{"formula": "sulfur-containing 70° asymmetric GB with boundary planes (10 -6 -4 1) and (8 -6 -2 -9) in hcp ruthenium", "case": "lowest configuration found in the search, areal density 1.99 solute atoms/nm²", "xc": "RPBE", "remark": "not checked against measurements; the solute changed the boundary's structure", "segregation energy from its most stable site in bulk Ru (negative if bound) (mean per solute atom) [eV]": -2.96}